* single Ni adatom on Cu(100) with both in-plane lattice constants reduced by 3%: PBEsol (remark: not checked against measurements) hopping diffusion barrier in the easiest direction 0.760 eV, barrier for exchange with a surface atom 1.049 eV
* wurtzite gallium(III) nitride (P6_3mc, hexagonal), calcium–fluorine complex (Ca_Ga–F_i), charge -1, spin 1/2, about C1 symmetry, nucleus: Ca with 1 F at 2.19 Å and 4 N at 2.22 to 2.40 Å, part of the defect, 2.4 Å from the atom with the most spin: DD-PBE0 on HSE06 geometries (remark: the sign means little, as η is near 1) quadrupole coupling eQVzz/h of ⁴³Ca 3.73 MHz
* intermediate IM1 of aqueous-phase Si–N cleavage by HF in the Si3N4 model cluster SiF3-NHSiH3, 6 further explicit waters, etchant at 1 mol/L, associative path; at this point: adduct: B3LYP-D4/C-PCM Si-N distance (bond to the leaving group) 1.707 Å
* H-covered Si(001)-2×1, strained by −3.0% in its plane, neutral Al atom on Si's site, 2.22 nm² cell: RPBE//r2SCAN+rVV10 (remark: r2SCAN+rVV10 missed its lab check) segregation energy from the ninth atomic layer to the sixth atomic layer (negative if favourable) -0.01 eV, segregation energy from the ninth atomic layer to the top atomic layer, with that site's H gone to the gas as ½ H2 (negative if favourable) -0.09 eV
* lithium and aluminum co-doped zinc blende ZnO, 4.17 at.% Li and 4.17 at.% Al on the cation sublattice, zero external stress, random alloy modelled by one Zn44Li2Al2O48 SQS: LDA (remark: not checked against measurements) lattice constant a 4.474 Å
* Ga vacancy near the Al2SiO5/GaN(0001) interface, d = 6.1 Å into GaN from interface 1, the (0001) (Ga-polar) face of GaN against Al2SiO5, 4-fold N coordination, Fermi level at the GaN valence-band maximum, vs. α-Ga: HSE06 (remark: one site in one model; a hybrid's energy for a metal is a doubtful reference; not checked against measurements) formation energy (charge 0) 7.86 eV, formation energy (charge -1) 9.28 eV, formation energy (charge -2) 11.12 eV, formation energy (charge -3) 13.39 eV
* zinc-blende GaAs (F-43m), N on As's site next to a vacancy of Ga, charge -3, C3v symmetry, atom: the defect's N, with 3 Ga as neighbours: r2SCAN on-site force constant (stiffest axis, with all other atoms held) 18.3 eV/Å², on-site force constant (middle axis, with all other atoms held) 18.3 eV/Å², on-site force constant (softest axis, with all other atoms held) 3.29 eV/Å²
* amorphous gallium-zinc oxide (1:1 Ga:Zn), O atom (neighbours Ga at 1.85 Å (which has 4 O), Ga at 1.86 Å (4 O), Zn at 2.10 Å (3 O); 3.36 Å from the defect) at an O vacancy (charge 0; the missing O was bonded to 2 Ga and 1 Zn; nearest metals Ga at 1.6 Å, Zn at 1.7 Å, Ga at 2.8 Å, Zn at 3.0 Å and Ga at 3.2 Å): r2SCAN ΔSCF (remark: not checked against measurements; a learned potential made the glass) core-level O 1s binding-energy shift (relative to its element's mean in the defect-free film) -0.43 eV